DFT results

crystal & symmetry & theory & result \\
\hline
C11H10CdN2O5 & P-1, triclinic & r²SCAN+rVV10 & dE_g/dP -182 meV/GPa; theoretical volumetric deformation potential of the energy gap 2.73 eV; theoretical a_V (lowest direct gap) 2.73 eV; incompressibility K 15.0 GPa \\
C8H5F & P2_1, monoclinic & r²SCAN+rVV10 & dE_g/dP -198 meV/GPa; theoretical volumetric deformation potential of the energy gap 1.99 eV; theoretical a_V (lowest direct gap) 0.98 eV; incompressibility K 10.0 GPa \\
Al2Se4Te & I4/m, tetragonal & r²SCAN+rVV10 & dE_g/dP -9.8 meV/GPa; theoretical volumetric deformation potential of the energy gap 0.25 eV; theoretical a_V (lowest direct gap) 0.58 eV; incompressibility K 25.0 GPa \\
BaFe2OS2 & Pmmn, orthorhombic & r2SCAN & dE_g/dP -39.2 meV/GPa; theoretical volumetric deformation potential of the energy gap 2.14 eV; theoretical a_V (lowest direct gap) 2.26 eV; d ln M/d ln V 0.23; incompressibility K 54.5 GPa \\
CdO7S2 & P2_1/c, monoclinic & r2SCAN & dE_g/dP 58.1 meV/GPa; theoretical volumetric deformation potential of the energy gap -1.15 eV; theoretical a_V (lowest direct gap) -1.67 eV; incompressibility K 19.8 GPa \\
sodalite-type Al6O12SSr4 & - & r2SCAN & dE_g/dP 58.3 meV/GPa; theoretical volumetric deformation potential of the energy gap -5.20 eV; theoretical a_V (lowest direct gap) -5.21 eV; incompressibility K 89.3 GPa \\
N8Si6Sr & Imm2, orthorhombic & r2SCAN & dE_g/dP -3.7 meV/GPa; theoretical volumetric deformation potential of the energy gap 0.60 eV; theoretical a_V (lowest direct gap) 1.00 eV; incompressibility K 161 GPa \\
CsEu2I5 & P21/c & r²SCAN+rVV10 & dE_g/dP -111 meV/GPa; theoretical volumetric deformation potential of the energy gap 2.30 eV; theoretical a_V (lowest direct gap) 2.32 eV; d ln M/d ln V 0.00; incompressibility K 20.7 GPa \\
Cu2MgSnTe4 & I-4 & r²SCAN+rVV10 & dE_g/dP 20.9 meV/GPa; theoretical volumetric deformation potential of the energy gap -1.04 eV; theoretical a_V (lowest direct gap) -1.97 eV; incompressibility K 49.8 GPa \\
huntite-type B4Fe3LaO12 & - & r²SCAN+U & dE_g/dP 18.0 meV/GPa; theoretical volumetric deformation potential of the energy gap -2.97 eV; theoretical a_V (lowest direct gap) -3.09 eV; d ln M/d ln V 0.04; incompressibility K 165 GPa \\
FeIrO6Zn & P-31c, trigonal & r²SCAN+U & dE_g/dP -5.8 meV/GPa; theoretical volumetric deformation potential of the energy gap 0.75 eV; theoretical a_V (lowest direct gap) 0.75 eV; d ln M/d ln V 0.31; incompressibility K 131 GPa \\
CoP2 & P2_1/c, monoclinic & r2SCAN & dE_g/dP 4.0 meV/GPa; theoretical volumetric deformation potential of the energy gap -0.70 eV; theoretical a_V (lowest direct gap) -0.21 eV; incompressibility K 174 GPa \\